Simulation summary

ZrPtGa (space group Pnma), interstitial H by r2SCAN meta-GGA → binding energy for single-H insertion 0.08 eV, change in cell volume induced by one extra hydrogen atom 1.9 Å³, change in total magnetization of the cell upon insertion of one H atom 0.00 μ_B
Ni2 Sb1 Y5 (space group I4/mcm), interstitial H atom (H$_{\mathrm{i}}$) by r2SCAN meta-GGA → binding energy for single-H insertion 1.10 eV, change in cell volume induced by one extra hydrogen atom 1.0 Å³, change in total magnetization of the cell upon insertion of one H atom 0.00 μ_B
Cu4 Pd1 Pr1 (space group F$\bar{4}$3m), interstitial H atom (H$_{\mathrm{i}}$) by r2SCAN meta-GGA (remark: 4f moments left out) → binding energy for single-H insertion 0.16 eV, change in cell volume induced by one extra hydrogen atom 3.3 Å³, change in total magnetization of the cell upon insertion of one H atom 0.00 μ_B
Ca1 Pd5 (space group Cmmm), interstitial H atom (H$_{\mathrm{i}}$) by r2SCAN meta-GGA → binding energy for single-H insertion 0.44 eV, change in cell volume induced by one extra hydrogen atom 3.8 Å³, change in total magnetization of the cell upon insertion of one H atom 0.00 μ_B
Sr3Ca3IrPt2 (space group P-62m), interstitial H by r2SCAN meta-GGA → binding energy for single-H insertion 0.82 eV, change in cell volume induced by one extra hydrogen atom 1.9 Å³, change in total magnetization of the cell upon insertion of one H atom 0.00 μ_B
Mo1 Si2 (space group Fddd), interstitial H atom (H$_{\mathrm{i}}$) by r2SCAN meta-GGA → binding energy for single-H insertion -1.61 eV, change in cell volume induced by one extra hydrogen atom 3.6 Å³, change in total magnetization of the cell upon insertion of one H atom 0.00 μ_B
Ca2 Cd1 Pd2 (space group Immm), interstitial H atom (H$_{\mathrm{i}}$) by r2SCAN meta-GGA → binding energy for single-H insertion 0.26 eV, change in cell volume induced by one extra hydrogen atom 6.9 Å³, change in total magnetization of the cell upon insertion of one H atom 0.00 μ_B
Ga8 Rh1 Ti2 (space group P4/mmm), interstitial H atom (H$_{\mathrm{i}}$) by r2SCAN meta-GGA → binding energy for single-H insertion -0.95 eV, change in cell volume induced by one extra hydrogen atom 13.0 Å³, change in total magnetization of the cell upon insertion of one H atom 0.00 μ_B
Al5 Cu1 Mo2 (space group P$\bar{4}$m2), interstitial H atom (H$_{\mathrm{i}}$) by r2SCAN meta-GGA → binding energy for single-H insertion -0.61 eV, change in cell volume induced by one extra hydrogen atom 2.5 Å³, change in total magnetization of the cell upon insertion of one H atom 0.00 μ_B
Al4 Ra1 (space group I4/mmm), interstitial H atom (H$_{\mathrm{i}}$) by r2SCAN meta-GGA → binding energy for single-H insertion -0.19 eV, change in cell volume induced by one extra hydrogen atom 4.9 Å³, change in total magnetization of the cell upon insertion of one H atom 0.00 μ_B
B2 C1 Ni2 Sc1 (space group I4/mmm), interstitial H atom (H$_{\mathrm{i}}$) by r2SCAN meta-GGA → binding energy for single-H insertion -0.77 eV, change in cell volume induced by one extra hydrogen atom 3.1 Å³, change in total magnetization of the cell upon insertion of one H atom 0.00 μ_B
B4 Co1 Pa1 (space group Cmmm), interstitial H atom (H$_{\mathrm{i}}$) by DFT (PBE) → binding energy for single-H insertion -0.78 eV, change in cell volume induced by one extra hydrogen atom 2.2 Å³, change in total magnetization of the cell upon insertion of one H atom 0.00 μ_B
TmNi4B (space group P6/mmm), interstitial H by r2SCAN meta-GGA (remark: 4f moments left out) → binding energy for single-H insertion 0.20 eV, change in cell volume induced by one extra hydrogen atom 2.1 Å³, change in total magnetization of the cell upon insertion of one H atom 0.00 μ_B
Ge2 Hf1 Ni2 (space group I4/mmm), interstitial H atom (H$_{\mathrm{i}}$) by r2SCAN meta-GGA → binding energy for single-H insertion -0.64 eV, change in cell volume induced by one extra hydrogen atom 3.4 Å³, change in total magnetization of the cell upon insertion of one H atom 0.00 μ_B
Ir7Al (space group Fm-3m), interstitial H by r2SCAN meta-GGA → binding energy for single-H insertion -0.75 eV, change in cell volume induced by one extra hydrogen atom 2.6 Å³, change in total magnetization of the cell upon insertion of one H atom 0.00 μ_B
Zr2Ga3 (space group Fdd2), interstitial H by r2SCAN meta-GGA → binding energy for single-H insertion 0.11 eV, change in cell volume induced by one extra hydrogen atom 1.9 Å³, change in total magnetization of the cell upon insertion of one H atom 0.00 μ_B
AlB2-type TaB$_{2}$ (space group P6/mmm), interstitial H atom (H$_{\mathrm{i}}$) by r2SCAN meta-GGA → binding energy for single-H insertion -2.64 eV, change in cell volume induced by one extra hydrogen atom 3.5 Å³, change in total magnetization of the cell upon insertion of one H atom 0.00 μ_B
B2 C1 Ir2 Y1 (space group I4/mmm), interstitial H atom (H$_{\mathrm{i}}$) by r2SCAN meta-GGA → binding energy for single-H insertion -0.31 eV, change in cell volume induced by one extra hydrogen atom 2.3 Å³, change in total magnetization of the cell upon insertion of one H atom 0.00 μ_B
C1 Lu1 Re2 Si1 (space group Cmcm), interstitial H atom (H$_{\mathrm{i}}$) by r2SCAN meta-GGA → binding energy for single-H insertion -0.72 eV, change in cell volume induced by one extra hydrogen atom 2.3 Å³, change in total magnetization of the cell upon insertion of one H atom 0.00 μ_B
Ga2 Ge1 Zr1 (space group I4/mmm), interstitial H atom (H$_{\mathrm{i}}$) by r2SCAN meta-GGA → binding energy for single-H insertion -0.85 eV, change in cell volume induced by one extra hydrogen atom 7.2 Å³, change in total magnetization of the cell upon insertion of one H atom 0.00 μ_B
B10 Ta4 Zr1 (space group R$\bar{3}$m), interstitial H atom (H$_{\mathrm{i}}$) by r2SCAN meta-GGA → binding energy for single-H insertion -0.80 eV, change in cell volume induced by one extra hydrogen atom 1.3 Å³, change in total magnetization of the cell upon insertion of one H atom 0.00 μ_B
Pr2 Pt2 Th1 (space group R$\bar{3}$), interstitial H atom (H$_{\mathrm{i}}$) by r2SCAN meta-GGA (remark: 4f moments left out) → binding energy for single-H insertion 0.99 eV, change in cell volume induced by one extra hydrogen atom -1.5 Å³, change in total magnetization of the cell upon insertion of one H atom 0.00 μ_B
MgAl2GeAs4 (space group I-4), interstitial H by r2SCAN meta-GGA → binding energy for single-H insertion -1.13 eV, change in cell volume induced by one extra hydrogen atom 14.0 Å³, change in total magnetization of the cell upon insertion of one H atom 0.00 μ_B
B4 Ir3 Sc1 (space group P6$_{3}$/m), interstitial H atom (H$_{\mathrm{i}}$) by r2SCAN meta-GGA → binding energy for single-H insertion -1.39 eV, change in cell volume induced by one extra hydrogen atom 3.1 Å³, change in total magnetization of the cell upon insertion of one H atom 0.00 μ_B
Dy1 Ni1 Os1 Si2 (space group P4/nmm), interstitial H atom (H$_{\mathrm{i}}$) by r2SCAN meta-GGA (remark: 4f moments left out) → binding energy for single-H insertion -0.21 eV, change in cell volume induced by one extra hydrogen atom 1.9 Å³, change in total magnetization of the cell upon insertion of one H atom 0.00 μ_B
BaAcAl6 (space group Amm2), interstitial H by r2SCAN meta-GGA → binding energy for single-H insertion 0.59 eV, change in cell volume induced by one extra hydrogen atom -0.5 Å³, change in total magnetization of the cell upon insertion of one H atom 0.00 μ_B
Lu1 Pd2 Si2 (space group I4/mmm), interstitial H atom (H$_{\mathrm{i}}$) by r2SCAN meta-GGA → binding energy for single-H insertion -0.64 eV, change in cell volume induced by one extra hydrogen atom 3.0 Å³, change in total magnetization of the cell upon insertion of one H atom 0.00 μ_B
Ca1 Lu1 Pd2 (space group P4/mmm), interstitial H atom (H$_{\mathrm{i}}$) by r2SCAN meta-GGA → binding energy for single-H insertion 0.50 eV, change in cell volume induced by one extra hydrogen atom 1.7 Å³, change in total magnetization of the cell upon insertion of one H atom 0.00 μ_B
Al8 La1 Re4 (space group I4/mmm), interstitial H atom (H$_{\mathrm{i}}$) by r2SCAN meta-GGA → binding energy for single-H insertion 0.34 eV, change in cell volume induced by one extra hydrogen atom 1.0 Å³, change in total magnetization of the cell upon insertion of one H atom 0.00 μ_B
Al1 Co2 Si2 (space group P$\bar{3}$m1), interstitial H atom (H$_{\mathrm{i}}$) by r2SCAN meta-GGA → binding energy for single-H insertion -0.66 eV, change in cell volume induced by one extra hydrogen atom 2.3 Å³, change in total magnetization of the cell upon insertion of one H atom 0.00 μ_B
Ge1 Rh1 (space group Pnma), interstitial H atom (H$_{\mathrm{i}}$) by r2SCAN meta-GGA → binding energy for single-H insertion -0.36 eV, change in cell volume induced by one extra hydrogen atom 3.0 Å³, change in total magnetization of the cell upon insertion of one H atom 0.00 μ_B
Al4 Ca1 Tb1 (space group F$\bar{4}$3m), interstitial H atom (H$_{\mathrm{i}}$) by BEEF-vdW (remark: 4f moments left out) → binding energy for single-H insertion -0.22 eV, change in cell volume induced by one extra hydrogen atom 3.2 Å³, change in total magnetization of the cell upon insertion of one H atom 0.00 μ_B